DFT results

Zr4NiBi2 [I4/mcm] by DFT-r2SCAN -> Fermi-level DOS projected onto Zr 4d orbitals (per eV per Zr atom) 1.18, Fermi-level DOS projected onto Ni 3d orbitals (per eV per Ni atom) 0.58, Fermi-level DOS projected onto Bi 6s orbitals (per eV per Bi atom) 0.009, Fermi-level DOS projected onto Bi 6p orbitals (per eV per Bi atom) 0.13
IrB$_{3}$ [#194] by DFT-r2SCAN -> Fermi-level DOS projected onto Ir 5d orbitals (per eV per Ir atom) 1.00, Fermi-level DOS projected onto B 2p orbitals (per eV per B atom) 0.18